iron manganese oxide FeMn2O4 in Fd-3m, in the FeNi2O4 lattice by PBE → DOS within ~0.4 eV of EF 0.706 states/eV per atom, spin polarization around the Fermi energy -98.14 %, largest on-site spin moment 3.311 μB
Ba3Zr2S4Te3 in I4mm by LAK → DOS within ~0.4 eV of EF 0.138 states/eV per atom